BaPtSn2Si in I4mm by PBEsol+U+SOC => density of electronic states g(E) within roughly 0.2 eV on either side of the Fermi level 0.290 states/eV per atom
Ag4Al3 in Immm, #71, +1% (001) biaxial strain by BEEF-vdW => density of electronic states g(E) within roughly 0.2 eV on either side of the Fermi level 0.286 states/eV per atom, total energy per atom referenced to zero strain 1.405 meV atom⁻¹, mean biaxial stress (tension positive) 1.365 GPa
ScPdNi4 in F-43m, -3% uniaxial strain along [110] by PBEsol => density of electronic states g(E) within roughly 0.2 eV on either side of the Fermi level 1.133 states/eV per atom, total energy per atom referenced to zero strain 8.920 meV atom⁻¹, uniaxial stress (tension positive) -7.881 GPa
TiSi2-type titanium digermanide by GAM => density of electronic states g(E) within roughly 0.2 eV on either side of the Fermi level 0.384 states/eV per atom
CaSn2As in P4/mmm, #123, at the lattice parameters of CaSn2Sb by LAK => density of electronic states g(E) within roughly 0.2 eV on either side of the Fermi level 0.521 states/eV per atom, mean carrier speed at the Fermi energy 7.282 10⁵ m/s
MgPt2In in P4/mmm, #123 by PBEsol => density of electronic states g(E) within roughly 0.2 eV on either side of the Fermi level 0.269 states/eV per atom, C11 157.6 GPa, C12 165.9 GPa, C13 111.6 GPa, C33 260.0 GPa, C44 71.16 GPa
Sc2Ru3Ir in R-3m, #166, at the lattice parameters of Sc2Fe3Ir by WC => density of electronic states g(E) within roughly 0.2 eV on either side of the Fermi level 0.731 states/eV per atom
Bi2GeS in I-42d, #122 by PBEsol => density of electronic states g(E) within roughly 0.2 eV on either side of the Fermi level 0.486 states/eV per atom
LaPd4Zn in F-43m by HSE06 => density of electronic states g(E) within roughly 0.2 eV on either side of the Fermi level 0.329 states/eV per atom
TiZrSi2 in C2/m by MS-B86bl => density of electronic states g(E) within roughly 0.2 eV on either side of the Fermi level 0.510 states/eV per atom, mean carrier speed at the Fermi energy 4.526 10⁵ m/s
Ag2Cu3Al2 in C2/m, -1% uniaxial strain along [001] by r²SCAN-L => density of electronic states g(E) within roughly 0.2 eV on either side of the Fermi level 0.262 states/eV per atom
MoIr7 in Fm-3m, #225 by r2SCAN => density of electronic states g(E) within roughly 0.2 eV on either side of the Fermi level 0.772 states/eV per atom
Co2AlSi2 in P-3m1, +1.5% biaxial strain in the (10-10) plane by optPBE-vdW => density of electronic states g(E) within roughly 0.2 eV on either side of the Fermi level 0.310 states/eV per atom, total energy per atom referenced to zero strain 6.175 meV atom⁻¹, mean biaxial stress (tension positive) 5.193 GPa
Y3LuB4 in Cm, #8, +1.6% (001) biaxial strain by MS-B86bl (remark: doubtful: the cell isn't fully relaxed) => density of electronic states g(E) within roughly 0.2 eV on either side of the Fermi level 0.630 states/eV per atom, total energy per atom referenced to zero strain 5.695 meV atom⁻¹, mean biaxial stress (tension positive) 3.226 GPa
Zr2IrCo3 in R-3m, #166 by WC => density of electronic states g(E) within roughly 0.2 eV on either side of the Fermi level 1.194 states/eV per atom
Hf2WIn in P4/mmm by PBEsol => density of electronic states g(E) within roughly 0.2 eV on either side of the Fermi level 0.519 states/eV per atom, mean carrier speed at the Fermi energy 4.654 10⁵ m/s, Hill shear modulus 65.56 GPa, Hill Young's modulus EH 170.1 GPa, C11 225.6 GPa, C12 112.4 GPa
HfIr2Ga in I4/mmm, -1.6% biaxial strain in the (001) plane by r²SCAN+D3(BJ) => density of electronic states g(E) within roughly 0.2 eV on either side of the Fermi level 0.236 states/eV per atom, mean carrier speed at the Fermi energy 9.003 10⁵ m/s, total energy per atom referenced to zero strain 8.716 meV atom⁻¹, mean biaxial stress (tension positive) -5.620 GPa
MgCu2SiOTe3 in Cm, #8 by LDA => density of electronic states g(E) within roughly 0.2 eV on either side of the Fermi level 0.022 states/eV per atom
TiRu2MoN4 in P3m1, #156 by HSE06 => density of electronic states g(E) within roughly 0.2 eV on either side of the Fermi level 0.390 states/eV per atom
TaW2Ti in C2/m, #12 by WC => density of electronic states g(E) within roughly 0.2 eV on either side of the Fermi level 1.145 states/eV per atom, mean carrier speed at the Fermi energy 4.423 10⁵ m/s
AgLiCdO2 in P3m1, #156, at the lattice parameters of NaLiCdO2 by PBEsol => density of electronic states g(E) within roughly 0.2 eV on either side of the Fermi level 0.464 states/eV per atom
TiNb2V in F-43m, #216 by OFR2 => density of electronic states g(E) within roughly 0.2 eV on either side of the Fermi level 1.913 states/eV per atom, mean carrier speed at the Fermi energy 3.470 10⁵ m/s
Pb3Ge7 in R3m, on the lattice of Sn3Ge7 by PBEsol+SOC => density of electronic states g(E) within roughly 0.2 eV on either side of the Fermi level 0.215 states/eV per atom
LaV2Si2C in P4/mmm, #123 by PBEsol+SOC => density of electronic states g(E) within roughly 0.2 eV on either side of the Fermi level 0.626 states/eV per atom
Au2SnSb in R-3m, #166, -1.5% (11-20) biaxial strain by PBEsol => density of electronic states g(E) within roughly 0.2 eV on either side of the Fermi level 0.457 states/eV per atom, mean carrier speed at the Fermi energy 10.42 10⁵ m/s, total energy per atom referenced to zero strain 3.457 meV atom⁻¹, mean biaxial stress (tension positive) -1.641 GPa
CeIrCoO6 in P312, #149 by LDA => density of electronic states g(E) within roughly 0.2 eV on either side of the Fermi level 0.876 states/eV per atom, spin polarization near the Fermi level -55.10 %, largest on-site spin moment 0.692 μ_B
Mg3ZnIn2 in P4/mmm, #123 by LDA => density of electronic states g(E) within roughly 0.2 eV on either side of the Fermi level 0.393 states/eV per atom
Ta2VGeSi5 in C2, #5 by LDA => density of electronic states g(E) within roughly 0.2 eV on either side of the Fermi level 0.418 states/eV per atom
L12 NbRu3 by MS2 => density of electronic states g(E) within roughly 0.2 eV on either side of the Fermi level 1.083 states/eV per atom, mean carrier speed at the Fermi energy 5.018 10⁵ m/s
orthorhombic NiGe in Pnma, -2% uniaxial strain along [001] by LDA => density of electronic states g(E) within roughly 0.2 eV on either side of the Fermi level 0.270 states/eV per atom, total energy per atom referenced to zero strain 2.149 meV atom⁻¹, uniaxial stress (tension positive) -2.704 GPa
MgSc3Co2 in P4/mmm, #123 by HSE06 (remark: doubtful) => density of electronic states g(E) within roughly 0.2 eV on either side of the Fermi level 0.362 states/eV per atom, spin polarization near the Fermi level 68.44 %
W3Mo5 in Im-3m, #229 by HSE06 => density of electronic states g(E) within roughly 0.2 eV on either side of the Fermi level 0.411 states/eV per atom